1. bridged organosilica glass (SiCOH) with 25% CH$_2$ and 75% O bridges (simulated as Si$_{32}$C$_{16}$O$_{48}$H$_{32}$), one HF molecule, at one cell's bottleneck, in a ring of 11 Si, 5 C and 6 O atoms, centred 1.52 Å from the nearest atom of the undisturbed glass, closest contact F to H 2.17 Å: PBE0-D3(BJ) on r2SCAN+rVV10 geometries (remark: not checked against measurements; the glass is a bond-switching model) overall permeation barrier along the optimal minimum-energy path (MEP) through the glass, referenced to the isolated gas species -0.06 eV, overall diffusion barrier along the optimal minimum-energy path (MEP) through the glass, referenced to the lowest-energy site 0.46 eV
2. amorphous Y2O3, one H2 molecule, at one cell's bottleneck, in a ring of 3 Y and 3 O atoms, centred 1.68 Å from the nearest atom of the undisturbed glass, closest contact H to O 1.62 Å: rev-vdW-DF2 on r2SCAN+rVV10 geometries (remark: not checked against measurements; a learned potential made the glass; bonds of the glass change; for the intact gas, which may also react with the glass; counted from a lower form of the glass; a lower path may be missing) overall permeation barrier along the optimal minimum-energy path (MEP) through the glass, referenced to the isolated gas species 1.88 eV, overall diffusion barrier along the optimal minimum-energy path (MEP) through the glass, referenced to the lowest-energy site 1.81 eV
3. x = 1.75 composition of a-SiOₓ modeled by Si$_{40}$O$_{70}$, one NH3 molecule: r2SCAN on r2SCAN+rVV10 geometries (remark: not checked against measurements; the glass is a bond-switching model; in some cells a lower path may be missing) median permeation barrier over 5 cells (highest point on the lowest-barrier path through the glass, relative to the free gas) 0.66 eV, migration barrier from the lowest-energy site to the highest saddle point on the most favorable path through the glass, median across 5 simulation cells 1.10 eV
4. borosilicate glass (BSG) with 4 B atoms per 15 Si atoms (Si$_{30}$B$_8$O$_{72}$ cell), one HF molecule, at one cell's bottleneck, in a ring of 8 Si, 2 B and 10 O atoms, centred 2.1 Å from the nearest atom of the undisturbed glass, closest contact H to O 1.46 Å: r2SCAN on r2SCAN+rVV10 geometries (remark: not checked against measurements; the glass is a bond-switching model) overall permeation barrier along the optimal minimum-energy path (MEP) through the glass, referenced to the isolated gas species 0.29 eV, overall diffusion barrier along the optimal minimum-energy path (MEP) through the glass, referenced to the lowest-energy site 0.67 eV
5. a-GeSe$_2$, one He atom, one amorphous cell, at the diffusion path's bottleneck, nearest atom 2.58 Å from its center in the gas-free matrix, minimum penetrant–matrix distance He–Se 2.72 Å: rev-vdW-DF2 on r2SCAN+rVV10 geometries (remark: not checked against measurements; a learned potential made the glass) overall permeation barrier along the optimal minimum-energy path (MEP) through the glass, referenced to the isolated gas species 0.31 eV, overall diffusion barrier along the optimal minimum-energy path (MEP) through the glass, referenced to the lowest-energy site 0.36 eV
6. OH-containing amorphous SiO$_2$ (OH/Si molar ratio 1/6, cell composition Si$_{36}$O$_{75}$H$_6$), one NO molecule, at one cell's bottleneck, in a ring of 10 Si and 10 O atoms, centred 2.34 Å from the nearest atom of the undisturbed glass, closest contact N to O 2.51 Å: PBE0-D3(BJ) on r2SCAN+rVV10 geometries (remark: not checked against measurements; the glass is a bond-switching model; the search can miss sites where the gas takes an electron or reacts) overall permeation barrier along the optimal minimum-energy path (MEP) through the glass, referenced to the isolated gas species 0.32 eV, overall diffusion barrier along the optimal minimum-energy path (MEP) through the glass, referenced to the lowest-energy site 0.61 eV
7. a-GeO$_2$, one He atom, at one cell's bottleneck, in a ring of 7 Ge and 7 O atoms, centred 2.27 Å from the nearest atom of the undisturbed glass, closest contact He to O 2.55 Å: r2SCAN+rVV10 (remark: not checked against measurements; a learned potential made the glass) overall permeation barrier along the optimal minimum-energy path (MEP) through the glass, referenced to the isolated gas species 0.12 eV, overall diffusion barrier along the optimal minimum-energy path (MEP) through the glass, referenced to the lowest-energy site 0.15 eV, ZPE correction to the activation energy of permeation 0.03 eV
8. a-SnO$_2$, one He atom, at one cell's bottleneck, in a ring of 4 Sn and 4 O atoms, centred 1.54 Å from the nearest atom of the undisturbed glass, closest contact He to O 1.95 Å: r2SCAN+rVV10 (remark: not checked against measurements; a learned potential made the glass; bonds of the glass change) overall permeation barrier along the optimal minimum-energy path (MEP) through the glass, referenced to the isolated gas species 1.51 eV, overall diffusion barrier along the optimal minimum-energy path (MEP) through the glass, referenced to the lowest-energy site 1.16 eV, ZPE correction to the activation energy of permeation 0.08 eV